DFT results

According to r²SCAN+D3(BJ), NbMo3S7Se (Pm, #6) ((001)-plane biaxial strain: -3%) has a maximum first-shell Mo–neighbour separation r_max of 2.511 Å and a strain perpendicular to the (001) plane of 1.172 %. At the GGA-PBEsol level, TiTaMo2 (Imm2, #44) ((100)-plane biaxial strain: +2%) shows a maximum first-shell Mo–neighbour separation r_max of 2.794 Å and a strain perpendicular to the (100) plane of -1.564 %. According to GGA-PBEsol, ScHfMo2Ga2 (Amm2, #38) (uniaxially strained by +1.5% along [010]) has a maximum first-shell Mo–neighbour separation r_max of 3.087 Å and a mean transverse strain ε_trans of -0.437 %. According to GGA-PBE, WMoN2 (Pnnm, #58) has a maximum first-shell Mo–neighbour separation r_max of 2.192 Å. According to r2SCAN meta-GGA, Ta4WMo3N8 (C2/m, #12) ((010)-plane biaxial strain: +1.5%) has a maximum first-shell Mo–neighbour separation r_max of 2.242 Å and a strain perpendicular to the (010) plane of -1.191 %. At the r2SCAN meta-GGA level, ZrTiMo2Si4 (Pmm2, #25) (uniaxially strained by -1% along [001]) shows a maximum first-shell Mo–neighbour separation r_max of 2.598 Å and a mean transverse strain ε_trans of 0.285 %. At the GGA-PBEsol level, WMoO6 (Amm2, #38) ((001)-plane biaxial strain: +2%) shows a maximum first-shell Mo–neighbour separation r_max of 1.914 Å and a strain perpendicular to the (001) plane of -1.834 %. According to rev-vdW-DF2, Mo4Se3Te5 (Pm, #6) ((001)-plane biaxial strain: -2%) has a maximum first-shell Mo–neighbour separation r_max of 2.720 Å and a strain perpendicular to the (001) plane of 1.064 %. According to GGA-PBE, Ti3MoSi3Ge (Pm, #6) ((001)-plane biaxial strain: -1.5%) has a maximum first-shell Mo–neighbour separation r_max of 2.767 Å and a strain perpendicular to the (001) plane of 1.782 %. At the GGA-PBEsol level, MoNbTi2O8 (C2/m, #12) (at a pressure of 4 GPa) shows a maximum first-shell Mo–neighbour separation r_max of 2.019 Å and a dilatation ΔV/V of -1.664 %. According to GGA-PBE, W2MoGeSi5 (Cm) (-1% uniaxial strain along [010]) has a maximum first-shell Mo–neighbour separation r_max of 2.705 Å and a mean transverse strain ε_trans of 0.151 %. At the GGA-PBEsol level, MoCoSi (Amm2, #38) (uniaxially strained by +1% along [001]) shows a maximum first-shell Mo–neighbour separation r_max of 2.914 Å and a mean transverse strain ε_trans of -0.249 %.